Simulation summary

We ran r²SCAN on CoSn2 (space group #140) (+1.6% biaxial strain in the (100) plane) and found that its density of states within about 0.2 eV of the Fermi level is 0.484 states/eV per atom, its energy relative to the unstrained cell is 6.934 meV/atom and its mean in-plane stress, positive in tension is 3.669 GPa.

We ran SCAN+rVV10 on NaBe4Sb3 (space group #166) and found that its density of states within about 0.2 eV of the Fermi level is 0.102 states/eV per atom.

When TbPtBi (space group F-43m) (on the lattice of TbPtSb) is calculated with BEEF-vdW, the density of states within about 0.2 eV of the Fermi level is 2.059 states/eV per atom, the mean Fermi velocity is 0.442 10⁵ m/s, the spin polarisation near the Fermi level is -94.27 % and the largest spin moment on one atom is 5.705 μB.

When TiCuAl2 (space group #123) (on the lattice of TiPtAl2) is calculated with HSE06, the density of states within about 0.2 eV of the Fermi level is 0.319 states/eV per atom and the mean Fermi velocity is 6.203 10⁵ m/s.

When Nb6Ga2C (space group #139) is calculated with LDA, the density of states within about 0.2 eV of the Fermi level is 0.646 states/eV per atom.

We ran HSE06 on Co2HfSi2 (space group I4/mmm) (+3% uniaxial strain along [110]) and found that its density of states within about 0.2 eV of the Fermi level is 0.293 states/eV per atom.

When Co5Al (space group #189) is calculated with LDA, the density of states within about 0.2 eV of the Fermi level is 1.302 states/eV per atom, the spin polarisation near the Fermi level is -59.07 %, the largest spin moment on one atom is 1.326 μB, the magnetocrystalline anisotropy (positive for an easy axis) is -0.001 meV/atom, the magnetocrystalline anisotropy per volume (positive for an easy axis) is -0.020 MJ/m³ and the orbital moment of the most magnetic element is 0.070 μB.

We ran r2SCAN+SOC on VRh (space group P4/mmm) (+3.38% shear strain between [110] and [001]) and found that its density of states within about 0.2 eV of the Fermi level is 1.041 states/eV per atom, its mean Fermi velocity is 4.498 10⁵ m/s, its energy relative to the unstrained cell is 6.135 meV/atom and its shear stress is 4.200 GPa.